DFT results

crystal; system; functional; remark; result
amorphous SiBCN with 8% H (modelled as Si28B24N54C8H10); reaction Si-N + H2 → Si-H + H-N of one molecule with one Si-N bond, at one 1.9 Å bond picked for a low product, with the attacked Si bonded to 3 N and 1 C, and the leaving N to 1 B and 2 Si at angles of 103° and 154° to the bond; PBE0-D3(BJ) on r2SCAN+rVV10 geometries; "the glass is a bond-switching model; this glass's gap and easiest reactions may be those of defects"; "calculated band gap Eg at Γ of the pristine host (no molecule present) 4.09 eV; calculated reactant-state energy gap of the cell at the Gamma point (molecule alongside) 4.30 eV; calculated zone-centre energy gap of the cell at the reaction's saddle point 3.87 eV; calculated supercell band gap at Γ in the product state 4.28 eV"
cyclo[CCHCHCHCH] adsorbed on Rh(211); -; r2SCAN+rVV10//rev-vdW-DF2; "the same calculation in rev-vdW-DF2 missed its lab check; the slab's lower magnetic state isn't used"; formation energy w.r.t. CH4(g) + H2(g) 4.54 eV